{"compound": "Ni(C₄H₆N₈)(N₃)₂", "space_group": "#2", "system": "(111) slab", "method": "the study of adsorption in HSE06+D4 (starting from r²SCAN's structures)", "adsorption energy of CO by HSE06+D4 [eV]": -0.01}
{"compound": "LuNi", "space_group": "Pm-3m", "system": "(221) surface, no spin", "method": "DFT (r2SCAN)", "surface energy [J/m2]": 1.5}
{"compound": "Mn₂Pa", "space_group": "#227", "system": "elements: metals", "method": "DFT (r2SCAN)", "energy of the cheapest swap of two unlike atoms [eV]": 1.85}
{"compound": "Ru₂Sr₇O₁₂", "space_group": "#55", "method": "DFT (PBEsol)", "net moment [μB/atom]": 0.0}
{"compound": "GaInSe₂", "space_group": "#186", "method": "r²SCAN+rVV10", "bulk modulus [GPa]": 29}
{"compound": "W₂TiO₆", "space_group": "#14", "method": "DFT (r2SCAN)", "energy of formation [eV/atom]": -2.5}
{"compound": "Al₂Zn₉Ba₈Si₃₅", "space_group": "#146", "method": "DFT (r2SCAN)", "mean energy of a set of vacancies [eV]": 1.74}
{"compound": "AlBe₂AgS₄", "space_group": "#82", "system": "(101) slab", "method": "DFT (r2SCAN)", "surface energy [J/m2]": 0.8}
{"compound": "CuNiSb₂", "space_group": "#51", "system": "(011) slab, nonmagnetic calculation", "method": "DFT (r2SCAN)", "surface energy [J/m2]": 0.7}
{"compound": "calcium-ferrite-type CaGa₂O₄", "space_group": "#62", "system": "Ag interstitial (Agᵢ)", "method": "the study of a defect (r²SCAN, against HSE06's band edges)", "defect's formation energy in mid-gap, under the growth that favours it [eV]": 6.12, "mid-gap cost of interstitial Ag from its element [eV]": 6.12}
{"compound": "CaBe2Al2N4", "space_group": "P4/m", "system": "(100) surface", "method": "DFT (r2SCAN)", "surface energy [J/m2]": 1.5}
{"compound": "Nb₄HoSe₈", "space_group": "#194", "method": "r²SCAN+rVV10", "bulk modulus [GPa]": 68}
{"compound": "TiSO₆H₂", "space_group": "#14", "method": "hybrid DFT (HSE06)", "calculated band gap [eV]": 4.7}
{"compound": "IrTaB", "space_group": "#62", "method": "DFT (r2SCAN)", "density [g/cm³]": 17.03, "energy above competing phases [meV/atom]": 125, "cohesive energy [eV/atom]": 7.74, "states at Fermi level [per eV per atom]": 0.48}
{"compound": "Ac₂Ba₂GeSe₂S", "space_group": "#51", "system": "(001) slab", "method": "DFT (r2SCAN)", "surface energy [J/m2]": 0.3}
{"compound": "Zr₃MgCeN₆", "space_group": "#160", "method": "DFT (r2SCAN)", "net moment [μB/atom]": 0.0}
{"compound": "Al₂CdAg₃", "space_group": "#187", "method": "DFT (r2SCAN)", "bulk modulus [GPa]": 98}
{"compound": "RuBi₃Ag₂₀F₃₂", "space_group": "#82", "method": "DFT (r2SCAN)", "remark": "the magnetic order is undecided", "largest atomic moment [μB]": 3.43, "magnetisation [T]": 0.08, "lead of parallel spins over the best other order [meV per magnetic atom]": 0.0}
{"compound": "Ni₅Co₆Lu₅", "space_group": "#44", "method": "DFT (r2SCAN)", "largest atomic moment [μB]": 1.77, "magnetisation [T]": 0.40, "size of the spin polarisation at Fermi level [%]": 45, "lead of parallel spins over the best other order [meV per magnetic atom]": 14}
{"compound": "NiMgLi₈", "space_group": "#166", "method": "DFT (r2SCAN)", "net moment [μB/atom]": 0.0}
{"compound": "orthorhombic perovskite samarium scandate", "method": "DFT (r2SCAN)", "bulk modulus [GPa]": 177}
{"compound": "Mn₂MgSi₄O₁₂", "space_group": "#2", "method": "r²SCAN+U+rVV10", "exfoliation energy [meV/Å²]": 15.2}
{"compound": "Sc₂GeSe", "space_group": "#166", "method": "DFT (r2SCAN)", "shear modulus [GPa]": 50, "Young's modulus [GPa]": 125}
{"compound": "Li2MgCl4", "space_group": "Cmmm", "system": "(010) surface", "method": "r²SCAN+rVV10", "surface energy [J/m2]": 0.3}
{"compound": "Si2BAs", "space_group": "I-42d", "method": "hybrid DFT (HSE06)", "calculated least direct gap [eV]": 0.63, "calculated band gap with spin-orbit coupling [eV]": 0.58}
{"compound": "W₄V₈SnHf₇O₄₈", "space_group": "#1", "system": "(010) slab, on: cation", "method": "DFT (r2SCAN)", "adsorption energy of H2O on a metal or metalloid ion [eV]": -1.21}
{"compound": "LaSb₂Se", "space_group": "#63", "method": "rev-vdW-DF2", "energy of formation [eV/atom]": -1.0}
{"compound": "Sr3YbO4", "space_group": "Pm-3m", "method": "DFT (r2SCAN)", "density [g/cm³]": 6.35, "energy above competing phases [meV/atom]": 53, "cohesive energy [eV/atom]": 5.32}
{"compound": "Fe2Pt3Al", "space_group": "C2/m", "system": "(11-2) surface, slab: large", "method": "RPBE", "adsorption energy of O by RPBE [eV]": -0.04}
{"compound": "CrGa₁₆Ni₇S₃₂", "space_group": "#12", "method": "r²SCAN+rVV10", "bulk modulus [GPa]": 46}
{"compound": "Be₂MgTe₂Se", "space_group": "#156", "method": "hybrid DFT (HSE06)", "calculated band gap [eV]": 2.8}
{"compound": "Sn₄Cu₅", "space_group": "#5", "method": "DFT (r2SCAN)", "volume [Å³/atom]": 18}